Calculated properties

Task: estimate the r²SCAN+U result for Ga$_{2}$NiAc$_{3}$O$_{9}$ (space group P$\bar{3}$m1).
Answer: average Bader charge of Ni 1.42 e, average Bader charge of Ga 1.99 e, average Bader charge of Ac 2.29 e and average Bader charge of O -1.36 e

Task: estimate the r²SCAN result for SrMg4Sn2 (space group P42/mnm).
Answer: avg. Im ε$_{inter}$ for λ from 800 to 2500 nm 28

Q: What does r²SCAN+rVV10 give for C$_{20}$H$_{20}$N$_{2}$O$_{6}$ (space group P$\bar{1}$)?
A: The energy separation between the two highest valence bands is 0.82 eV.

Q: What does r²SCAN+rVV10 give for AlScPb$_{2}$Se$_{5}$ (space group Cmc2$_{1}$)?
A: The E$_{hull}$ is 0.0 meV per atom, the cohesive energy per atom is 4.21 eV per atom, the ρ is 6.36 g/cm³ and the formation energy per atom including spin-orbit coupling is -1.086 eV per atom.